Computed values

Task: estimate the r²SCAN ΔSCF on r²SCAN+rVV10 geometries result for a C atom (in C5H5Ru; bonded to H, 2 C and Ru; one of 5 alike) of the adsorbed product of the step O-H* + RuCp2 → O-Ru(C5H5)* + CpH on hydroxylated m-HfO2(-111) with terminal and bridging OH coverages of 2.3 and 2.3 nm⁻² (adsorbate coverage of 0.76 per nm²) (remark: its lab check passed, but had no case like this; the product may have lower forms).
Answer: C 1s binding energy (referenced to the vacuum level of the adsorbate-free surface, calibrated to one measured line) 290.00 eV

Task: estimate the RPA@PBEsol//r²SCAN+rVV10 result for EtOH adsorbed on bare Si(100), with buckled dimers (p(2×2)) (intact molecule, surface coverage 0.85 nm^-2) (remark: the same calculation in CCSD(T)-corrected RPA+rSE missed its lab check).
Answer: adsorption energy (negative if bound) -1.11 eV

Q: What does PBE0-D3(BJ)//ωB97X-D3(BJ) give for the gas-phase dissociative electron attachment e⁻ + CF3SO3H → CF3SO2 + OH⁻ (parent molecule: trifluoromethanesulfonic acid) (remark: not checked against measurements)?
A: The thermodynamic energy threshold E_thr at 0 K is 2.03 eV.

Task: estimate the LC-ωPBE-D3(BJ)/SMD//B3LYP-D4 result for the reaction Si(SiH3)2(OH)-SiH3 + F⁻ (Si-Si cleavage, aqueous, Si cluster model) (6 additional explicit H₂O, etchant at 1 mol L⁻¹, associative reaction path) (remark: this method missed its lab check; rough, as its top isn't a saddle).
Answer: maximum Gibbs energy rise from the reactants or any minimum to a later transition state at 25 °C 82.7 kJ mol⁻¹ and log10 of the per-bond transition state theory rate in s⁻¹ at 25 °C in 1 M etchant -1.7

Q: What does HSE06 on r²SCAN geometries give for GaN (P63mc) with S on 6.25% of the N sites (2.7×10²¹ cm⁻³) (periodic array of neutral dopants, at the undoped r2SCAN lattice, no spin-orbit coupling) (remark: not checked against measurements; its carriers are neither clearly free nor bound)?
A: The shift of the valence band maximum on doping, referenced to the host atomic cores is -0.023 eV, the VBM spectral weight is 92 % and the S-projected weight of the valence-band edge is 10 %.

Q: What does r²SCAN+rVV10 give for P42/nmc-phase HfO2 with 3.12% Gd and 3.12% Sc cation substitution, compensated by vacancies on 1.56% of the O sites (zero external stress, random alloy modelled by one Hf30GdScO63 SQS) (remark: the tetragonal cell is distorted, and is tetragonal only on average)?
A: The effective CN of O is 3.4 and the mean bond length around O is 2.138 Å.

Q: What does r²SCAN+rVV10 give for 2L α-In2Se3 (AbBcA/BaCcB, tetrahedral sides outward) (stacking order: bottom → top, anions: uppercase, applied field: D/ε0 out of plane, positive direction: up, geometry: fixed, step: top vacuum − bottom vacuum, bare field drop: excluded) (remark: not checked against measurements)?
A: The potential jump in a -2 V/nm applied perpendicular field is -3368.7 mV, the potential jump in a -1 V/nm applied perpendicular field is -1675.3 mV, the potential jump in a -0.4 V/nm applied perpendicular field is -659.6 mV, the potential jump in a 0 V/nm applied perpendicular field is 17.4 mV, the potential jump in a 0.4 V/nm applied perpendicular field is 694.4 mV and the potential jump in a 1 V/nm applied perpendicular field is 1709.9 mV.

Q: What does HSE06 (partly with r²SCAN force constants) + T-matrix and Boltzmann transport give for W on In's site in zinc-blende InP (F-43m) (charge +1, 2 unpaired electrons, no free-carrier scattering, 1e20 defects/cm³) (remark: the same calculation in r2SCAN missed its lab check on dopants that give free carriers; the defect's scattering is probably a little low; leaves out scattering by the defect's spin or reorientation)?
A: The lattice thermal conductivity κL at 200 K is 53.3 W/m·K, the lattice thermal conductivity κL at 400 K is 29.7 W/m·K and the lattice thermal conductivity κL at 600 K is 20.0 W/m·K.

Q: What does r²SCAN+rVV10//rev-vdW-DF2 give for the reaction step ScCl3* + Al(N(CH3)2)2* → ScCl2* + Al(N(CH3)2)2Cl* on Al3Sc(111) with both Al and Sc in the terminating layer (remark: this method puts whole depositions too far uphill)?
A: The ΔE of reaction with adsorbates at infinite separation is 0.56 eV.

Task: estimate the optB86b-vdW on r²SCAN geometries result for copper impurity atoms dissolved in hafnium diboride (No. 191) (chemical potentials bounded by the elemental phases or spontaneous vacancy formation, competing compounds not considered) (remark: the same calculation in r2SCAN missed its lab check; may not be converged with the cell's size; this route is in doubt).
Answer: activation energy for Hf-vacancy-mediated diffusion at equilibrium under Hf-rich conditions, referenced to the most stable site 13.18 eV and Q (V_Hf mechanism, equilibrium, B-rich, from the most stable site) 6.22 eV

Task: estimate the optB88-vdW//r²SCAN+rVV10 result for the reaction [C4H9S]* + Hf(NMe2)4 → NMe2* + [C4H9S]Hf(NMe2)3* (Hf(NMe2)4 = tetrakis(dimethylamido)hafnium) at a full inhibitor layer of diethyl sulfide (bound by Et2S → C4H9S* + ½ H2; 2.7 per nm²), less one molecule per cell, on clean Cu(111) (surface cell area 1.48 nm²) (remark: not checked against measurements).
Answer: ΔETS (vs. separated reactants) 0.58 eV, activation barrier from the adsorbed state 1.77 eV and reaction energy with the products still adsorbed, referenced to the separated reactants 0.16 eV

Q: What does ωB97M-V//ωB97X-D3(BJ) give for the gas-phase dissociative ionization e⁻ + SiH3(CH2SiMe3) → SiH3⁺ + CH2SiMe3 + 2 e⁻ (remark: not checked against measurements)?
A: The thermodynamic energy threshold E_thr at 0 K is 11.78 eV.